According to r²SCAN+rVV10, Lu6SbTe5 (P-3m1) has a net magnetic moment of 0.00 μB/atom.
At the r2SCAN meta-GGA level, MgCdSn2P4 (Pc) shows a net magnetic moment of 0.00 μB/atom.
According to HSE06 hybrid DFT, Na2Li2Cu2Se3 (I4mm) has a net magnetic moment of 0.00 μB/atom.
At the DFT (PBEsol) level, Ca2Mg2ZrN4 (R-3m) shows a net magnetic moment of 0.00 μB/atom.
At the r2SCAN meta-GGA level, W3Re2B4C3 (P3m1) shows a net magnetic moment of 0.00 μB/atom.
According to r2SCAN meta-GGA, LiRhIn2 (Fm-3m) has a net magnetic moment of 0.00 μB/atom.
At the HSE06 hybrid DFT level, bismuth niobate (P2/c) shows a net magnetic moment of 0.00 μB/atom.
According to DFT (PBE), PtGaGe (F-43m) has a net magnetic moment of 0.00 μB/atom.
At the r2SCAN meta-GGA level, CuGaF6 (R-3) shows a net magnetic moment of 0.00 μB/atom.
According to r²SCAN+rVV10, BaGaBi (P-3m1) has a net magnetic moment of 0.00 μB/atom.
According to HSE06 hybrid DFT, Li7Ag2As3 (I-4m2) has a net magnetic moment of 0.00 μB/atom.
At the r²SCAN+rVV10 level, Ag3TeI (R3) shows a net magnetic moment of 0.00 μB/atom.
At the r2SCAN meta-GGA level, lead bromochloride (Pnma) shows a net magnetic moment of 0.00 μB/atom.
According to r²SCAN+rVV10, BaIr (P63/mmc) has a net magnetic moment of 0.00 μB/atom.
At the r2SCAN meta-GGA level, AgS (P63/mmc) shows a net magnetic moment of 0.00 μB/atom.
According to r2SCAN meta-GGA, MoCrC2 (P-6m2) has a net magnetic moment of 0.00 μB/atom.